r2SCAN+rVV10 on rescaled rev-vdW-DF2 geometries run on Co_Ir defect 1.8 Å below the Ir(100) surface (remark: the same calculation in rev-vdW-DF2 missed its lab check on pure metals; the real surface reconstructs, unlike this one; its moment differs between functionals, so its structure may too) finished: ΔE_subst with ferromagnetic Co(s) as source and Ir(s) as sink = 0.08 eV, energy of the impurity at this site relative to the same kind of site 3.8 Å deep (negative means more stable here) = -0.09 eV
r2SCAN ΔSCF on r2SCAN+rVV10 geometries run on a-InGaZnO4 with OH coverage of 6.9 nm⁻², surface O atom (bonded to Zn and Ga, and to Al of the adsorbate; 0.4 Å below the adsorbate-free surface's top heavy atom) beside intact adsorbed AlMe2(OiPr), 0.86 nm⁻² coverage (remark: its lab check passed, but had no case like this; one small patch, and a learned potential made the glass; the surface is metastable, as it has a lower form; a bond of the surface opens) finished: O 1s core-level binding energy (CLBE, from the surface's pre-adsorption vacuum level, aligned to one measured peak) = 535.09 eV, ΔE_B(O 1s) relative to the substrate line = 0.55 eV, initial-state contribution to the substrate-referenced oxygen 1s binding-energy shift = -0.17 eV, O 1s XPS shift due to final-state effects, measured from the substrate's own peak = 0.72 eV
r2SCAN + a Boltzmann size-effect model run on hexagonal MoIr3 intermetallic (No. 194), (10-11) surface orientation, [-12-10] transport direction, no grain boundaries, purely diffuse surface scattering (remark: not checked against measurements; its bulk resistivity comes from a calculation that missed its lab check) finished: ρ_film (5 nm, 295 K) = 23.9 μΩ cm, ρ_film (10 nm, 295 K) = 19.3 μΩ cm, ρ_film (20 nm, 295 K) = 17.0 μΩ cm
DFT-r2SCAN run on monoclinic hafnium oxide HfO2 (No. 14), monoclinic baddeleyite phase, a < b < c, β = 100°, sheared on the (110) plane in the [001] direction, other stresses relaxed to zero (remark: not checked against measurements; the crystal gives way abruptly) finished: engineering shear strain γ at the ideal shear strength = 13.6 %